DFT results

At the PET-MAD-S 1.6 (machine-learned potential) level, Cu<sub>6</sub>Ge (space group R-3m) (remark: without LO-TO splitting) shows a top optical phonon of 220 cm-1.
At the DFT-r2SCAN level, VZn<sub>5</sub>Ag<sub>2</sub> (space group I4/mmm) shows a net moment of 0.15 μB/atom.
According to DFT-PBEsol, Ta<sub>3</sub>NbFe<sub>4</sub>Co<sub>4</sub>Ga<sub>4</sub> (space group P-43m) has a density of states within about 0.4 eV of the Fermi level of 0.617 states/eV per atom, a spin polarisation near the Fermi level of 50.12 % and a largest spin moment on one atom of 0.572 μB.
According to rev-vdW-DF2, Ge<sub>3</sub>S<sub>2</sub>Te<sub>4</sub> (space group P3m1) (at 1 GPa) has a calculated band gap of 0.00 eV.
At the DFT-PBEsol level, WPd<sub>3</sub>Cu<sub>2</sub> (space group P4/mmm) (-1% biaxial strain in the (001) plane) shows a volume of 13.5 Å³/atom.
According to DFT-HSE06, TaCo<sub>4</sub>Si<sub>5</sub> (space group P4/mmm) (on the lattice of TaCo4Al5) has a calculated band gap of 0.00 eV.
According to TM, NbWSe<sub>5</sub> (space group P2<sub>1</sub>/m) (+2.4% biaxial strain in the (100) plane, other dimensions held) has a density of states within about 0.4 eV of the Fermi level of 0.203 states/eV per atom.
At the DFT-HSE06 level, YScTl<sub>2</sub>S<sub>4</sub> (space group P2/m) shows an elastic Debye temperature of 259.6 K.
At the DFT-r2SCAN level, Sr2CuP2O8 (space group C2/m) shows an onset of strong absorption (10 per μm) of 6.849 eV, a reflectance at 589 nm of 8.355 %, a refractive index at 589 nm of 1.813, an extinction coefficient at 589 nm of 0.003, a refractive index at 193 nm of 1.879 and an extinction coefficient at 193 nm of 0.031.
According to DFT-PBEsol, NaSrHfNbO6 (space group F-43m) has a volume of 13.0 Å³/atom.
According to DFT-PBEsol, HfPd<sub>4</sub>Sn<sub>3</sub> (space group R-3m) (on the lattice of HfPd4Al3) has a reflectance at 589 nm of 56.14 %, a refractive index at 589 nm of 3.798, an extinction coefficient at 589 nm of 3.409, a refractive index at 193 nm of 2.232 and an extinction coefficient at 193 nm of 2.113.
According to DFT-r2SCAN, Ti3Pd2PtGe2Si (space group Amm2) (+3% uniaxial strain along [001]) has a density of states within about 0.2 eV of the Fermi level of 0.439 states/eV per atom, an energy relative to the unstrained cell of 7.255 meV/atom and a uniaxial stress, positive in tension of 5.067 GPa.
At the DFT-HSE06 level, K6Fe2O5 (space group Cm) (-0.8% uniaxial strain along [001]) shows a volume of 20.3 Å³/atom.
According to AM05+U, SrMoO3 (space group Imma) (+6.75% shear strain between [100] and [001]) has a density of states within about 0.2 eV of the Fermi level of 0.399 states/eV per atom.
At the DFT-PBEsol level, Nb<sub>8</sub>Ga (space group I4/mmm) shows a calculated band gap of 0.00 eV.
According to DFT-r2SCAN, Sr<sub>2</sub>Ca<sub>2</sub>Sb<sub>2</sub>Se (space group I4/mmm) has a hole mass (harmonic mean over directions) of 0.378 m_e.